Computed values

[DFT (PBE)] TaSi(0001) (P63/mmc), slab thickness = 14.8 Å (remark: doubtful: it includes the strain energy of another functional's geometry): surface energy σ = 1.25 J m⁻²
[DFT (PBE)] HfZrZn(1 1 0) (I4mm), slab thickness = 11.4 Å (remark: doubtful: it includes the strain energy of another functional's geometry): surface energy σ = 1.70 J m⁻²
[PET-OMat-S (machine-learned potential)] Zr3CN2(10-10) (P-3m1), slab thickness = 8.5 Å: surface energy σ = 2.52 J m⁻²
[PBE+D3(BJ)] CuPt-ordered In2PAs(11-20), slab thickness = 8.5 Å (remark: doubtful: it includes the strain energy of another functional's geometry): surface energy σ = 0.72 J m⁻²
[PET-MAD-S 1.6 (machine-learned potential)] HfMoP2(0 1 0) (Imm2), slab thickness = 8.6 Å: surface energy σ = 2.45 J m⁻²
[DFT-LDA] ZrVNi4(1 0 0) (C2/m), slab thickness = 7.8 Å (remark: doubtful: it includes the strain energy of another functional's geometry): surface energy σ = 2.66 J m⁻²
[revTPSS] TiSnS4 (Imma), (110) surface, 7.5 Å film (remark: doubtful: it includes the strain energy of another functional's geometry): surface energy σ = 0.33 J m⁻²
[Stillinger-Weber (force field)] HgZnS2(11-20) (R3m), slab thickness = 7.9 Å: surface energy σ = 0.87 J m⁻²
[DFT (PBE)] silica (SiO2) (Pna21), (0 1 0) face, slab thickness = 14.2 Å: surface energy σ = 1.87 J m⁻² [expt.: SiO2 (phase not stated): mean surface energy = 0.307 J/m² (silica)]
[PET-OMat-S (machine-learned potential)] NiPdSi (F-43m), (110) surface, 7.8 Å film: surface energy σ = 1.32 J m⁻²
[DFT (PBE)] InGaAlSb3 (P3m1), (11-20) surface, 8.9 Å film (remark: doubtful: it includes the strain energy of another functional's geometry): surface energy σ = 0.40 J m⁻²
[DFT-LDA] TiNi2Al3(10-10) (P-3m1), slab thickness = 7.2 Å (remark: doubtful: it includes the strain energy of another functional's geometry): surface energy σ = 1.48 J m⁻²
[DFT (PBE)] LiSbSe2(0 1 0) (Cm), slab thickness = 5.6 Å (remark: doubtful: it includes the strain energy of another functional's geometry): surface energy σ = 0.11 J m⁻²
[optB88-vdW] VIr3(1 0 0) (I4/mmm), slab thickness = 9.5 Å (remark: doubtful: it includes the strain energy of another functional's geometry): surface energy σ = 3.55 J m⁻²
[DFT-LDA] AuCu3-type YSn3 (Pm-3m), (111) surface, 5.4 Å film: surface energy σ = 0.71 J m⁻²
[DFT (PBEsol)] m-hafnium oxide(0 1 0), slab thickness = 7.8 Å: surface energy σ = 2.71 J m⁻²
[DFT (PBE)] SrMn2As2 (P-3m1), (11-20) surface, 4.0 Å film (remark: not the ground state; doubtful: it includes the strain energy of another functional's geometry): surface energy σ = 0.63 J m⁻²
[DFT-LDA] La2CdSi(0 1 0) (Amm2), slab thickness = 4.5 Å (remark: doubtful: it includes the strain energy of another functional's geometry): surface energy σ = 1.05 J m⁻²
[DFT-LDA] NiHgAl4(11-20) (R-3m), slab thickness = 4.1 Å (remark: doubtful: it includes the strain energy of another functional's geometry): surface energy σ = 1.47 J m⁻²
[DFT (PBE)] PdTeSe(11-20) (P3m1), slab thickness = 4.0 Å: surface energy σ = 0.35 J m⁻²
[WC] SrPtIn2(0 0 1) (Cmcm), slab thickness = 11.8 Å (remark: doubtful: it includes the strain energy of another functional's geometry): surface energy σ = 1.08 J m⁻²
[r2SCAN meta-GGA] magnesium phosphide (Mg3P2) (Pn-3m), (1 1 1) face, slab thickness = 7.0 Å: surface energy σ = 0.49 J m⁻²
[optB88-vdW] orthorhombic platinum silicide(1 0 0) (Pnma), slab thickness = 5.6 Å (remark: doubtful: it includes the strain energy of another functional's geometry): surface energy σ = 1.65 J m⁻²
[r2SCAN meta-GGA] LaAsTe(0 1 0) (Pnma), slab thickness = 8.3 Å: surface energy σ = 0.79 J m⁻²
[PW91] β-manganese dioxide(0 0 1), slab thickness = 7.1 Å (remark: not the ground state; doubtful: it includes the strain energy of another functional's geometry): surface energy σ = 1.92 J m⁻²
[MEAM (force field)] hcp lithium(0001), slab thickness = 15.0 Å: surface energy σ = 0.37 J m⁻²
[PET-OMat-S (machine-learned potential)] SnGeSeTe (P4mm), (110) surface, 11.8 Å film: surface energy σ = 0.10 J m⁻²
[DFT-LDA] InAlO3(11-20) (R3c), slab thickness = 7.7 Å: surface energy σ = 1.59 J m⁻²
[DFT (PBEsol)] ε-tantalum nitride(10-10) (P-62m), slab thickness = 7.5 Å: surface energy σ = 2.98 J m⁻²
[EAM (force field)] hcp silver(11-20) (P63/mmc), slab thickness = 4.4 Å: surface energy σ = 0.76 J m⁻² [expt.: Ag (Fm-3m): mean surface energy = 1.12 J/m² (at the melting point)]
[MACE-MPA-0 (machine-learned potential)] NiAu (R-3m), (10-10) surface, 5.7 Å film: surface energy σ = 1.09 J m⁻²
[PBE+D3(BJ)] CdZnSSe(11-20) (R3m), slab thickness = 12.0 Å (remark: doubtful: it includes the strain energy of another functional's geometry): surface energy σ = 0.48 J m⁻²